We ran optB88-vdW//rev-vdW-DF2 on the reaction Al(CH3)3* → Al(CH3)2* + CH3* on Rh(111) precovered with 1.3 hfac per nm² (1.57 nm² cell, hfac: hexafluoroacetylacetonate) (remark: the same calculation in rev-vdW-DF2 missed its lab check on clean surfaces' barriers; an adsorbed state may be short-lived) and found that its activation barrier from the adsorbed reactant is 0.08 eV. When the removal of one surface atom as GaH(g) on H-covered GaAs(110) at a coverage of 1.5 H atoms/nm², starting from the clean surface (cell area 1.35 nm²) is calculated with RPBE//r2SCAN+rVV10 (remark: not checked against measurements; an upper bound), the removal energy (at the easiest site found, with any ligands taken from the surface) is 2.54 eV. When As on Ga's site with added H near the interface of Al2O3 on cation-terminated In0.5Ga0.5As(001) (0.6 Å below interface 1 on the In₀.₅Ga₀.₅As side, top Al₂O₃/cation-terminated In₀.₅Ga₀.₅As(001) interface) is calculated with r²SCAN (remark: one site in one model; a metastable level in HSE06; the passivant doesn't stay bonded at the defect; the same calculation in HSE06 missed its lab check), the transition level above valence band of In0.5Ga0.5As (+3/+2) is 0.04 eV. We ran RPBE on r2SCAN geometries on Co on Al's site in NbAl3 (I4/mmm) (the lowest of the inequivalent sites, rich limits set by the pure elements or spontaneous vacancies, ignoring other compounds) (remark: not checked against measurements) and found that its solution energy (Nb-rich, Co from bulk Co) is 0.46 eV and its solution energy (Al-rich, Co from bulk Co) is 1.02 eV. When the As_B-V_B associate in cubic boron arsenide (most stable geometry for each charge state) is calculated with DD-r2SCAN (remark: not checked against measurements), the lowest principal value of the elastic dipole (positive if it expands the crystal) (charge -1, Fermi level at the valence band top) is 6.7 eV, the middle principal value of the elastic dipole (positive if it expands the crystal) (charge -1, Fermi level at the valence band top) is 12.8 eV and the highest principal value of the elastic dipole (positive if it expands the crystal) (charge -1, Fermi level at the valence band top) is 15.0 eV. When thermal ALD of MoSi2 on Si-terminated hexagonal MoSi2(10-11) from MoI4, then Si2H6 (doses: 10 Pa for 2 s then 100 Pa for 10 s, with 5 s purges) is calculated with a mean-field microkinetic model on rev-vdW-DF2 (worse than guessing on published processes) (remark: this model missed its lab check; growth from the precursor alone may be false; whether it grows is reversed if a metal atom can join or leave the film with one halogen; saturation is unsure, as dense layers rebuild the surface; self-limited growth, off the film's composition), the net Mo growth per cycle (100 °C) is 0.26 atoms/nm² and the net Si growth per cycle (100 °C) is 0.15 atoms/nm². When the C_N-Zr_Al associate in w-aluminum nitride (charge +1, spin 1/2, about C3v symmetry, nucleus: Al with 4 N at 1.89 to 1.90 Å, 2.87 Å from the atom with the most spin) is calculated with r2SCAN on HSE06 geometries (remark: the isotropic part lacks core polarization), the isotropic ²⁷Al hyperfine coupling a is 6.75 MHz and the axial ²⁷Al hyperfine coupling b (A∥ = a + 2b) is 0.30 MHz. We ran DD-PBE0 on HSE06 geometries on the In_Ga-Li_Ga associate in β-gallia (net charge -1, electron spin 1/2, host Ga sites with 4 bonds to O averaging 1.84 Å and 6 averaging 2.00 Å, symmetry close to C1) and found that its net spin on all the Ga atoms is -0.01 electrons, its net spin on all the In atoms is 0.00 electrons, its net spin on all the Li atoms is 0.00 electrons and its net spin on all the O atoms is 1.02 electrons. When the band of the antisymmetric stretch of H bonded to B and Mo (mixed with the symmetric stretch of H bonded to B and Mo; one mode per cell) at the reacting site after the step BH3 → BH2* + H* on bare Mo(110) (1.1 nm² cell) is calculated with rev-vdW-DF2 (remark: not checked against measurements; the product may have lower forms), the infrared intensity (per cell, field normal to the surface) is 3.4 km/mol. We ran HSE on Ti on Hf's site next to Zr on Hf's site in monoclinic HfO2 (P21/c) (charge +1, spin 1/2, about C1 symmetry, nucleus: Hf with 7 O at 2.03 to 2.27 Å, 2.27 Å from the atom with the most spin) (remark: hardly checked against measurements for such a metal; the isotropic part lacks core polarization) and found that its isotropic ¹⁷⁷Hf hyperfine coupling a is -12.6 MHz and its axial ¹⁷⁷Hf hyperfine coupling b (A∥ = a + 2b) is -0.61 MHz. We ran LC-ωPBE-D3(BJ)/SMD//B3LYP-D4 with no outer waters and a literature proton hydration energy on the acid dissociation [Bi(C₂O₄)(H₂O)₆]⁺ ⇌ [Bi(C₂O₄)(OH)(H₂O)₃] + 2 H₂O + H⁺ in water (ligand, in any protonation state: oxalate) (remark: the same calculation in ωB97M-V/SMD missed its lab check; the method's mean absolute error on like measurements is 4.1 log units) and found that its pKa at 25 °C is -0.5. When the reaction O-WF5* + H2Se → O-WF4(SeH)* + HF (co-reactant's ligand exchange; following O-H* + WF6 → O-WF5* + HF; the grafted W is bonded to one O of the surface) on hydroxylated α-cristobalite SiO₂(101) (single silanols, 4.9 OH/nm²) (simulation cell of area 1.63 nm²) is calculated with r2SCAN+rVV10 (remark: so low a frequency is only rough), the lower bound on the transition state's imaginary frequency is 124 cm-1. When Mg_Zr in monoclinic zirconium oxide (P2₁/c) (total magnetization (μB): 2 for q = +2, 1 for q = +1) is calculated with HISS (remark: the same atoms are lower as another defect; the host itself traps this carrier about as well; this method missed its lab check), the transition level above valence band (+2/+1) is 0.76 eV and the transition level below conduction band (+2/+1) is 5.38 eV. We ran r²SCAN on an O atom (bonded to 1 Ga and 3 Zn; 2.78 Å from the defect) at an O vacancy with one H 3.8 Å away (charge -1; as H on metal; the missing O was bonded to 2 Ga and 1 Zn; the metals nearest to the vacant site are Zn at 1.7 Å, Ga at 1.8 Å, Zn at 2.1 Å, Zn at 2.4 Å and Zn at 2.8 Å) in amorphous Ga-Zn oxide (Ga:Zn = 1:2) (remark: such values missed their lab check; a learned potential made the glass; metals trap two of the electrons, and in HSE06 such forms are almost never as stable as charge +1) and found that its quadrupole coupling C_Q of ¹⁷O is -1.72 MHz and its field-gradient asymmetry η is 0.43. We ran r2SCAN+rVV10//rev-vdW-DF2 on the elementary reaction WO₂* → WO* + O* on Si-terminated WSi₂(112) (tetragonal phase) at a preadsorbed Si coverage of 16.9 nm⁻² (A = 1.24 nm²) (remark: the same calculation in rev-vdW-DF2 missed its lab check on clean surfaces' barriers; the layer has a lower arrangement that the search missed; the surface itself rearranges) and found that its energy of the transition state relative to the gas-phase reactant is -5.46 eV and its energy of the transition state less that on the clean surface, both relative to the gas is -0.60 eV. When the reaction Ta(NMe2)5 → Ta(NMe2)4* + NMe2* (dissociative adsorption) on bare Cu(111) (0.88 nm² cell) is calculated with r2SCAN+rVV10 (remark: crowded by its periodic images), the zero-point correction to the activation barrier (from the adsorbed state) is -0.03 eV and the zero-point correction to the transition-state energy (relative to the separated reactants) is -0.04 eV. We ran r²SCAN on an O atom (bonded to 1 In, 1 Ga and 1 Zn; 3.05 Å from the defect) at an O vacancy holding two H (charge +2; as one H on metal and a hydroxyl; the missing O was bonded to 2 In, 1 Ga and 1 Zn; nearest metals Zn at 1.8 Å, Ga at 1.9 Å, In at 2.8 Å, In at 2.8 Å and In at 3.2 Å) in amorphous In-Ga-Zn-O (In:Ga:Zn = 3:2:1) (remark: such values missed their lab check; a learned potential made the glass) and found that its quadrupole coupling C_Q of ¹⁷O is 5.76 MHz and its field-gradient asymmetry η is 0.56. We ran r2SCAN+rVV10 on Ce-substituted Pca2₁ HfO₂, 12.5% of cation sites (+2% biaxial strain relative to the polar phase's (111) plane, lowest-energy orientation for this phase, one Hf₂₈Ce₄O₆₄ SQS cell) (remark: not checked against measurements) and found that its calculated band gap (counting any defect levels) is 2.21 eV. When adsorbed CHCHCHC → adsorbed CHCHCC + adsorbed H on η2-CuAl(001) with Al/Cu termination, lattice axes labelled so that b < c < a is calculated with rev-vdW-DF2 (remark: not checked against measurements), the reaction energy (each species adsorbed separately) is 0.67 eV. When the reaction cyclo[CH₂CH₂CH₂CH₂CH₂]* → cyclo[CH₂CH₂CH₂CH₂CH]* + H* on Si-terminated HfSi(210) (axes b < c < a) is calculated with harmonic transition-state theory on optB88-vdW//rev-vdW-DF2 (remark: the same calculation in rev-vdW-DF2 missed its lab check on barriers), the log10 of the forward rate constant in s⁻¹ (200 °C) is 3.1, the log10 of the forward rate constant in s⁻¹ (300 °C) is 4.7, the log10 of the forward rate constant in s⁻¹ (400 °C) is 5.8, the log10 of the backward rate constant in s⁻¹ (300 °C, per site at unit coverages) is 9.4 and the log10 of the reaction probability per collision from the gas (300 °C) is -6.5. We ran LAK ΔSCF on r2SCAN geometries on a metal with a share of the trapped electrons at interstitial H (charge -1; with two electrons trapped on metals) in a-In-Ga-O (cation ratio In:Ga = 3:1) (remark: not checked against measurements; a learned potential made the glass; without the cell's charged background, about 0.2 eV higher per unit of positive charge; most sites may ionize in a larger cell; some sites aren't minima in HSE06; most sites include a lasting rearrangement of the glass; most sites are probably less stable than at charge +1) and found that its core-level In 3d binding-energy shift (relative to its element's mean in the defect-free film, mean over 48 sites where that is In) is -0.45 eV, its core-level In 3d binding-energy shift (relative to its element's mean in the defect-free film, lowest of 48 sites where that is In) is -1.01 eV, its core-level In 3d binding-energy shift (relative to its element's mean in the defect-free film, highest of 48 sites where that is In) is 0.11 eV, its core-level In 3d binding-energy shift (relative to its element's mean in the defect-free film, mean over the 11 sites where it's bonded to 3 O) is -0.34 eV, its core-level In 3d binding-energy shift (relative to its element's mean in the defect-free film, mean over the 24 sites where it's bonded to 4 O) is -0.42 eV and its core-level In 3d binding-energy shift (relative to its element's mean in the defect-free film, mean over the 13 sites where it's bonded to 5 O) is -0.57 eV. We ran PBEsol ΔSCF on r2SCAN+rVV10 geometries on a C atom (in C5H4; bonded to 2 C, and to 3 Ru of the surface) of the adsorbed product of the step C5H5* → C5H4* + H* (earlier: Cp is adsorbed alone) on bare Ru(0001) (coverage 0.99 per nm²) (remark: not checked against measurements; the product may have lower forms) and found that its core-level C 1s binding-energy shift (relative to C bonded to H and 2 C in gaseous CpH, C-C 1.35 to 1.46 Å, after adding the adsorbate-free surface's work function) is -1.25 eV. When the C_Si-N_C associate in beta-silicon carbide (3C polytype, charge 0, spin 1/2, about C3v symmetry, nucleus: N with 3 Si at 1.77 Å, part of the defect, 2.72 Å from the atom with the most spin) is calculated with HSE, the net p spin on the atom (in its PAW sphere) is 0.006 electrons. We ran r²SCAN on an O atom (bonded to 3 In; 2.32 Å from the defect) at an O vacancy holding two H (charge +2; as one H on metal and a hydroxyl; the missing O was bonded to 4 In; nearest metals In at 2.1 Å, In at 2.1 Å, In at 2.4 Å, In at 2.6 Å and In at 3.5 Å) in amorphous In2O3 (remark: such values missed their lab check; a learned potential made the glass) and found that its quadrupole coupling C_Q of ¹⁷O is 5.44 MHz and its field-gradient asymmetry η is 0.20. We ran HSE on a near-interface V_Si in the HfO₂/SiO₂/Si(110) gate stack (0.8 Å into the Si from interface 1, the upper (110) face of Si against SiO2, at a site bonded to 1 O + 3 Si) (remark: one site in one model; includes a wider rearrangement of the stack; the carrier is trapped on other atoms nearby; this method missed its lab check) and found that its effective correlation energy U (charge 0) is 1.60 eV and its effective correlation energy U (charge -1) is 0.17 eV. When the band of the Si-Cl stretch of Cl bonded to Si (2 modes per cell) at the reacting site after the step SiH2Cl2(g) → SiH2Cl* + Cl* (at two bonded surface atoms (bare Si and bare Ge)) on otherwise H-terminated Si(110) (simulation cell of 1.3 nm²) is calculated with r2SCAN+rVV10 (remark: not checked against measurements; the product may have lower forms), the infrared intensity (per cell, field normal to the surface) is 31 km/mol. We ran RPBE on Ta substituting for Al at the (112)[1-10] symmetric tilt grain boundary in θ-CuAl2 (1.21 solute atoms per nm²) (remark: not checked against measurements; may include another fault beside the boundary; a lower structure may exist) and found that its segregation energy from the same sort of site in bulk CuAl2 (negative if bound) (most stable site) is -0.46 eV. We ran ωB97M-V//ωB97X-D3(BJ) on the gas-phase oxidative addition MoHCp(CO)2 + HI → MoH2CpI(CO)2 (remark: this method missed its lab check on transition metals' reaction enthalpies) and found that its reaction enthalpy at 298 K is -163.0 kJ/mol, its Gibbs energy of reaction at 100 °C and 1 bar is -106.3 kJ/mol, its Gibbs energy of reaction at 200 °C and 1 bar is -90.7 kJ/mol, its Gibbs energy of reaction at 300 °C and 1 bar is -75.2 kJ/mol and its Gibbs energy of reaction at 400 °C and 1 bar is -59.7 kJ/mol. We ran TASK on r2SCAN geometries on AlAs (F-43m) at a substitutional S doping level of 3.4×10²⁰ cm⁻³ (As-site dopant fraction x = 1.56%) (without spin-orbit coupling, periodic arrangement of neutral dopant atoms, undoped bulk r2SCAN cell dimensions) (remark: not checked against measurements) and found that its calculated band gap of the undoped host is 2.451 eV. When gaseous Cr(CO)4 (name: tetracarbonylchromium) is calculated with G0W0@ωB97X-D3(BJ)//ωB97X-D3(BJ) (remark: not checked against measurements), the binding energy of occupied level 7 (counted from the highest, with levels of like energy grouped) is 15.9 eV, the binding energy of occupied level 8 (counted from the highest, with levels of like energy grouped) is 16.3 eV, the binding energy of occupied level 9 (counted from the highest, with levels of like energy grouped) is 18.3 eV, the binding energy of occupied level 10 (counted from the highest, with levels of like energy grouped) is 18.9 eV, the binding energy of occupied level 11 (counted from the highest, with levels of like energy grouped) is 19.2 eV and the binding energy of occupied level 12 (counted from the highest, with levels of like energy grouped) is 34.0 eV. We ran harmonic transition-state theory on optB88-vdW//rev-vdW-DF2 on Ru(CH₃CH(CH₂)CH₃)F₄* → RuF₄* + CH₃CH(CH₂)CH₃* on the Al/Ru-terminated RuAl(110) surface (remark: the same calculation in rev-vdW-DF2 missed its lab check on barriers) and found that its log10 of the forward rate constant in s⁻¹ (200 °C) is -5.6, its log10 of the forward rate constant in s⁻¹ (300 °C) is -2.5, its log10 of the forward rate constant in s⁻¹ (400 °C) is -0.3 and its log10 of the backward rate constant in s⁻¹ (300 °C, per site at unit coverages) is -6.0. When Tc-substituted 2H-MoS₂ (P63/mmc, 4.17% of Mo replaced, N_Tc = 7.7×10²⁰ cm⁻³) (bulk layered, fixed cell of the undoped crystal (r2SCAN+rVV10), periodic neutral dopants, C2v site, SOC excluded) is calculated with r2SCAN on r2SCAN+rVV10 geometries (remark: not checked against measurements; another form is close in energy, and other methods may prefer it; one dopant per cell can't show mixed charge states), the number of free carriers per dopant in the host's bands is 0.00.